Simulation summary

According to DFT-PBEsol, C5 Hf1 Nb1 Ta2 Zr1 (No. 44) ((001)-plane biaxial strain: +1.5%) has a V/N of 11.8 Å3/atom. At the r2SCAN+D3(BJ) level, F8 Mg1 O2 V2 (No. 12) shows an E_f of -3.11 eV atom⁻¹.